Calculated properties

Calculations on the (O_N–V_Si) defect complex in beta-silicon nitride (charge -3, Cs symmetry, local vibrational mode: the only one found about its light atoms, in a phonon gap) with r2SCAN meta-GGA (remark: its lab check passed, but had no case like this; further local modes may be missing; may lie within the host's longitudinal optical band) yield a harmonic frequency of 758 cm-1.
With rev-vdW-DF2, we obtain for the band of the bend of SiH bonded to two Si (the higher in wavenumber of 2 such; one mode per cell) at the reacting site after the step Cl* + H* → HCl(g) (with both atoms from the first of two neighbouring top atoms that aren't dimerised (SiH-Cl and SiH-H); each site atom also has an outer H) on Si(001)-2×1 with adsorbed H on all spectator sites (A_cell = 2.4 nm²) (remark: the product may have lower forms) a harmonic vibrational frequency of 628 cm-1.
Calculations on the band of the bend of OH bonded to Si (mixed with the Si-O stretch of OH bonded to Si; one mode per cell) at the reacting site before the step O-H* + (O)2HfCl2* → (O)3HfCl* + HCl (earlier: HfCl4 binds at O-H and loses Cl as HCl, then the grafted group loses Cl as HCl to another O-H) on a-SiO2 terminated by OH at an areal density of 4.1 nm⁻² (A_cell = 1.5 nm²) with rev-vdW-DF2 (remark: such values missed their lab check in r2SCAN+rVV10; one small patch, and a learned potential made the glass) yield a harmonic vibrational frequency of 884 cm-1.
With r2SCAN meta-GGA, we obtain for the (N_O–H_i) defect complex in HfO2 (hafnium oxide) in Pca2_1, #29 (charge -2, at a 4-fold site of O, C1 symmetry, local vibrational mode: the highest of 3) a harmonic frequency of 1553 cm-1 and a harmonic frequency with the defect's H replaced by D of 1110 cm-1.